A neutral zinc self-interstitial (Zn_i) in Ba2CaCu2ZnO6 (P4/mmm) (48-atom cell) was studied in vdW-DF2, where its density of states within about 0.4 eV of the Fermi level equals 0.124 states/eV per atom.
Within PBEsol, a (11-20) surface slab of SrCu3 (about 10 Å thick, with Ag for the outermost Cu) is found to have a work function of 3.47 eV.
Within BEEF-vdW, the (110) surface of BaZrF6 (Cmme) (12.6 Å film) is found to have a computed band gap of 6.39 eV.
Within r2SCAN, copper-site lead (Pb_Cu) in wurtz-stannite Cu2CdSiS4 (1 in 8) is found to have a lattice constant a of 7.574 Å, a lattice constant b of 6.607 Å, a lattice constant c of 6.387 Å, a mean distance from the doped site to its 4 nearest neighbours of 2.833 Å and a change in volume per atom of 4.529 %.
Within MACE-MPA-0 (machine-learned potential), Y substituting for Zr in ZrO2 (Pca21) (1 in 8) is found to have a substitution energy of 1.19 eV.
Within LDA, the (100) face of SrCo2Ga2 (I4/mmm) (4.1 Å film) (remark: doubtful: it includes the strain energy of another functional's geometry) is found to have a surface energy of 1.37 J/m2.
Within LAK, germanium-site molybdenum (Mo_Ge) in alpha-quartz GeO2 (P3121) (1 in 9) (remark: doubtful: it includes the strain energy of another functional's geometry) is found to have a substitution energy of 0.37 eV.
A neutral vacant oxygen site (Va_O) (site 2 of 6) in Sc3ZrO6 (P21/m) (40-atom cell, from the pure elements) was studied in PBEsol, where its formation energy equals 6.78 eV.
The (100) face of D022-TiNi3 (5.3 Å film) was studied in r2SCAN, where its surface energy equals 2.69 J/m2.
Within PBEsol, the (001) face of Au3Cu2 (Immm) (22.5 Å film) is found to have a work function of 5.11 eV.
Within r2SCAN+rVV10+SOC, Mg2PdAu4Zn (P4/mmm) is found to have a density of states within about 0.4 eV of the Fermi level of 0.292 states/eV per atom.
The (010) face of TiTa2Se4 (C2/m) (8.5 Å film) was studied in BEEF-vdW, where its work function equals 4.53 eV.